{"compound": "Rb₃RhF₆", "space_group": "P1̄, #2", "system": "Ti substituting for Rh, substituted fraction x = 1/4", "method": "LDA+U", "net spin moment of the cell [μB]": 1, "largest spin moment on one atom [μB]": 0.808}
{"compound": "Ta₃Mo(100)", "space_group": "Pmma, #51", "system": "t_film = 11.5 Å", "method": "HSE06 hybrid DFT", "calculated band gap [eV]": 0.0}